First-principles data

Calculations on rhombohedral Pt2Pb3Se2Te3 (R3m) with SevenNet-l3i5 (machine-learned potential) yield a ΔHf of -0.34 eV/atom.
Calculations on triclinic CdAlInGeSbAs3 (P1) with WC (remark: doubtful: it includes the strain energy of another functional's geometry) yield a ΔHf of -0.13 eV/atom.
Calculations on tetragonal Y2IrPdC (P4/mmm) with DFT (PBEsol) yield a ΔHf of -0.67 eV/atom.
Calculations on tetragonal Ta2Au2In (I4/mmm) with r2SCAN meta-GGA yield a ΔHf of -0.01 eV/atom.
With GAM, we obtain for orthorhombic Ti3Ir2ZnGaAl2 (Amm2) a ΔHf of -0.52 eV/atom.
Calculations on monoclinic BiSbTe3 (P2_1/m) with r2SCAN+SOC (remark: doubtful: it includes the strain energy of another functional's geometry) yield a ΔHf of -0.11 eV/atom.
Calculations on tetragonal Pt2RhAl (P4/mmm) with r2SCAN-L yield a ΔHf of -0.59 eV/atom.
With HSE06 hybrid DFT, we obtain for orthorhombic La2Pt2Hg (Immm) a ΔHf of -1.06 eV/atom.
Calculations on ScPtCd (I4mm) with PET-OMat-S (machine-learned potential) yield a ΔHf of -0.78 eV/atom.
With PET-OMat-S (machine-learned potential), we obtain for orthorhombic NbVAu8 (Cmmm) a ΔHf of -0.06 eV/atom.
Calculations on tetragonal Ag2CdGeTe4 (I-42m) with DFT-LDA yield a ΔHf of -0.09 eV/atom.
Calculations on trigonal Hf2Sn2PtS10 (P-3m1) with rev-vdW-DF2 (remark: doubtful: it includes the strain energy of another functional's geometry) yield a ΔHf of -1.00 eV/atom.
With HSE06 hybrid DFT, we obtain for Ag2In2Se3Te (C2) a ΔHf of -0.51 eV/atom.
Calculations on In2PbBr6 (R3) with r2SCAN+D3(BJ) yield a ΔHf of -1.09 eV/atom.
With r2SCAN meta-GGA, we obtain for MgCd2HgSeTe3 (Cm) a ΔHf of -0.62 eV/atom.
Calculations on hexagonal Hf3CuAl3Si2 (P-62m) with MACE-MPA-0 (machine-learned potential) yield a ΔHf of -0.55 eV/atom.
Calculations on orthorhombic TaTiN2 (Pmc2_1) with DFT (PBEsol) yield a ΔHf of -1.13 eV/atom.
With r2SCAN+rVV10, we obtain for triclinic H2GaBr5 (P1) (remark: doubtful: it includes the strain energy of another functional's geometry) a ΔHf of -0.77 eV/atom.
With r2SCAN+D3(BJ)-ATM, we obtain for rhombohedral Sc2ZnGeO6 (R3) (remark: doubtful: it includes the strain energy of another functional's geometry) a ΔHf of -2.80 eV/atom.
Calculations on rhombohedral Be3MgS2Se2 (R3m) with SevenNet-l3i5 (machine-learned potential) yield a ΔHf of -0.94 eV/atom.
With HSE06 hybrid DFT, we obtain for orthorhombic In4Ga2NPSb4 (Pmm2) a ΔHf of -0.03 eV/atom.
With r2SCAN meta-GGA, we obtain for tetragonal LuNbS4 (I4_1/a) a ΔHf of -1.42 eV/atom.
Calculations on monoclinic PbMgSSe (C2/m) with rVV10 (remark: doubtful: it includes the strain energy of another functional's geometry) yield a ΔHf of -0.98 eV/atom.
With HSE06 hybrid DFT, we obtain for trigonal Ba4B2O6BrCl (P3m1) (remark: doubtful: it includes the strain energy of another functional's geometry) a ΔHf of -2.87 eV/atom.
Calculations on hexagonal TiGe (P6_3/mmc) with DFT (PBEsol) yield a ΔHf of -0.47 eV/atom.
With MACE-MPA-0 (machine-learned potential), we obtain for orthorhombic HfZr3Ga2 (Fmm2) a ΔHf of -0.46 eV/atom.
With PET-OMAD-S (machine-learned potential), we obtain for MgSc2Au (Fm-3m) a ΔHf of -0.44 eV/atom.
Calculations on tetragonal CaLa2Cd3 (P4/mmm) with SevenNet-0 (machine-learned potential) yield a ΔHf of -0.35 eV/atom.
Calculations on monoclinic ZnPt5 (C2/m) with PET-MAD-S 1.6 (machine-learned potential) yield a ΔHf of -0.22 eV/atom.
Calculations on trigonal PtPdTe3S (P3m1) with PET-OMat-S (machine-learned potential) (remark: doubtful: it includes the strain energy of another functional's geometry) yield a ΔHf of -0.32 eV/atom.
With vdW-DF3-opt2, we obtain for trigonal Li2ZrF6 a ΔHf of -3.56 eV/atom.
With PET-OMAD-S+D3(BJ) (machine-learned potential), we obtain for monoclinic Li2Ga2S2TeSe (C2) a ΔHf of -0.90 eV/atom.